Calculated properties

HSE predicts that Al on Ti's site next to a vacancy of O in rutile TiO2 [P42/mnm] (charge +2, spin 1/2, about C1 symmetry, nucleus: O with 1 Al at 1.92 Å and 2 Ti at 2.18 to 2.20 Å, with the most spin) has an isotropic ¹⁷O hyperfine coupling a of -54.2 MHz, an axial ¹⁷O hyperfine coupling b (A∥ = a + 2b) of -131 MHz, a quadrupole coupling eQVzz/h of ¹⁷O of -13.9 MHz, a field-gradient asymmetry η of 0.14, a net spin on the atom (in its Voronoi cell) of 0.883 electrons and a net s spin on the atom (in its PAW sphere) of 0.013 electrons.